{"formula": "non-crystalline In-Ga oxide of metal composition In:Ga = 3:1", "case": "108 O atoms, quenched structure 5, no defects", "xc": "LAK on r²SCAN geometries", "remark": "such values missed their lab check; a learned potential made the glass", "mean size of the quadrupole coupling C_Q of ¹⁷O (over all) [MHz]": 2.94, "mean size of the quadrupole coupling C_Q of ¹⁷O (over the 41 bonded to 3 metals) [MHz]": 4.21, "mean size of the quadrupole coupling C_Q of ¹⁷O (over the 66 bonded to 4 metals) [MHz]": 2.18}
{"formula": "amorphous In-Ga-Zn oxide (In:Ga:Zn = 2:1:2)", "case": "91 O atoms, defect-free, quenched sample 5", "xc": "LAK on r²SCAN geometries", "remark": "such values missed their lab check; a learned potential made the glass", "mean size of the quadrupole coupling C_Q of ¹⁷O (over all) [MHz]": 3.20, "mean size of the quadrupole coupling C_Q of ¹⁷O (over the 38 bonded to 3 metals) [MHz]": 4.23, "mean size of the quadrupole coupling C_Q of ¹⁷O (over the 53 bonded to 4 metals) [MHz]": 2.46}